{"compound": "single O2 molecule on free-standing 1H-MoS2 monolayer with a nearest top-bottom pair of S vacancies", "system": "chemisorbed in dissociated form", "method": "r²SCAN+rVV10", "remark": "one such state, which may not be the lowest", "distance of its centre of mass from the sheet's mid-plane [Å]": 0.00, "lateral distance of its centre of mass from the defect's centre [Å]": 0.00, "Bader charge of the molecule's atoms together [e]": -2.04, "shortest distance from the molecule's O to the sheet's Mo [Å]": 2.07, "O-O distance between the molecule's formerly bonded atoms [Å]": 2.366, "largest displacement of an atom of the sheet [Å]": 0.06}
{"compound": "one H2 molecule on a suspended h-BN monolayer with an H-passivated 13-atom hole (three rings sharing one B), one H on each of its 9 rim atoms", "system": "at the equilibrium physisorption geometry", "method": "r²SCAN+rVV10", "distance of its centre of mass from the sheet's mid-plane [Å]": 0.01, "lateral distance of its centre of mass from the defect's centre [Å]": 0.02, "acute angle between the molecule's axis and the sheet's normal [degrees]": 14, "Bader charge of the molecule [e]": 0.00, "shortest distance from the molecule's H to the sheet's H [Å]": 2.92, "H-H bond length in the molecule [Å]": 0.745}